According to PBE0-D3(BJ), the gas-phase reaction SiH3(OCH2CF3) → SiH2 + CF3CH2OH (remark: not checked against measurements; the saddle lies below the separated products) has a single-step barrier height in enthalpy at 298 K of 309.4 kJ mol⁻¹ and a ΔS‡ (298 K, 1 bar), one step of 3 J/(mol K).
At the PBE0-D3(BJ)//ωB97X-D3(BJ) level, the gas-phase reaction MoCp2 + SiH3OH → MoH(OSiH3)Cp2 (second reactant: a molecular model of a lone silanol, in its smallest model; surface modeled: silica) (remark: not checked against measurements) shows an enthalpy of the singlet transition state relative to the separated reactants at 298 K of 30.2 kJ mol⁻¹.